[r²SCAN] BeZn3S2Se2 (space group Cmm2), under biaxial strain of -0.5% in the (001) plane: volume = 19.6 Å³ per atom